B4P3N in Imm2, No. 44, +3% (010) biaxial strain, out-of-plane dimension fixed by r2SCAN+rVV10 => mean NN distance 1.681 angstrom, shortest B–X distance (X in the first shell) 1.503 angstrom, d_max from B to its first coordination shell 1.865 angstrom
VCr in Pm-3m by mBEEF => DOS within ~0.2 eV of E_F 0.860 states/eV per atom, mean carrier speed at the Fermi energy 5.080 10⁵ m/s
Si5Sn in P3m1, No. 156 by PET-OMAD-S (machine-learned potential) => lowest zone-centre optic mode frequency (negative when imaginary) 57.84 1/cm
Sc3Ru2Si in P4/mmm, No. 123 by HSE06 hybrid DFT => calculated bandgap 0.00 eV
ordered In0.25Al0.75P0.75As0.25 in Pm, No. 6, lattice fixed to that of GaAl3P3As by HSE06 hybrid DFT => calculated lowest direct bandgap 2.310 eV
Al3PAsSb in P3m1, No. 156 by AM05 => calculated bandgap 0.51 eV
Pd2Cl5F3 in Cm, No. 8 by r2SCAN meta-GGA => average volume per atom 19.3 Å³/atom
NiNbVO6 in P1, No. 1 by DD-RSH-CAM => net spin moment 0.22 μB per atom
K2MgGeTe4 in I-42m by DFT (PBEsol) (remark: without LO-TO splitting) => top zone-centre optical mode 262 1/cm
SbSO in I4/mmm, No. 139, uniaxially strained by +2% along [110] by HSE06 hybrid DFT => lowest zone-centre optic mode frequency (negative when imaginary) -136.1 1/cm
HfV3C4 in Pm-3m, No. 221 by PET-MAD-S 1.6 (machine-learned potential) => K_0 242 GPa
LaSH in P-6m2, No. 187 by HSE06 hybrid DFT (remark: doubtful: it includes the strain energy of another functional's geometry) => ΔH_f -1.75 eV per atom
η-AuSn4 in Ccce, +1.6% biaxial strain in the (001) plane by optB88-vdW => DOS within ~0.2 eV of E_F 0.524 states/eV per atom, energy relative to the unstrained structure 3.080 meV per atom, mean in-plane stress σ_∥ (positive = tensile) 0.956 GPa
WO2 in Fm-3m, No. 225, (001) plane strained biaxially by +0.5% by r2SCAN meta-GGA => product of resistivity and electron mean free path in the ab plane 5.846 10⁻¹⁶ Ω m², ρ_0λ along c 5.120 10⁻¹⁶ Ω m², energy relative to the unstrained structure -0.013 meV per atom, mean in-plane stress σ_∥ (positive = tensile) 0.235 GPa
LaGa6Al in P4/mmm, No. 123 by BEEF-vdW => average volume per atom 20.9 Å³/atom
V2Mn in I4/mmm, No. 139, (110) plane strained biaxially by -1.5% by r2SCAN meta-GGA => lowest zone-centre optic mode frequency (negative when imaginary) 230.4 1/cm